First-principles data

dissociation of adsorbed SiHCl into adsorbed SiH and Cl on Rh(100) by RPBE//rev-vdW-DF2 (remark: the saddle is mainly another motion than the bond's breaking) -> activation barrier from the adsorbed reactant 0.01 eV
Al(C2H5)2F_ads → Al(C2H5)2_ads + F_ads on aluminum-terminated NiAl(100) by harmonic transition-state theory on optB88-vdW//rev-vdW-DF2 (remark: the same calculation in rev-vdW-DF2 missed its lab check on barriers) -> log10 of the forward rate constant in s⁻¹ (200 °C) 9.2, log10 of the forward rate constant in s⁻¹ (300 °C) 9.9, log10 of the forward rate constant in s⁻¹ (400 °C) 10.4, log10 of the backward rate constant in s⁻¹ (300 °C, per site at unit coverages) 7.8, log10 of the reaction probability per collision from the gas (300 °C) 0.0